DFT-r2SCAN run on Ni in place of Si at the Σ = 5 (210) symmetric tilt grain boundary (tilt axis [001]) in fluorite NiSi2, on an Si site 0.2 Å from the boundary plane, one antisite atom per 1.30 nm² (remark: not checked against measurements) finished: energy of the segregated solute minus that of the solute on a substitutional site in bulk NiSi2 = -0.21 eV